r2SCAN+rVV10 run on slab model of the monoclinic ZrO2 (001) surface (P21/c, free-standing, 6 cation layers), with 1 × (O replaced by NH) on each face per 27 Å² cell (remark: not checked against measurements) finished: surface stress along the 5.13 Å cell edge (tensile positive) = 2.05 N/m, surface stress ⊥ 5.13 Å cell edge (+ tensile, − compressive) = 4.30 N/m, unsigned shear surface stress along the cell's 5.13 Å side = 4.85 N/m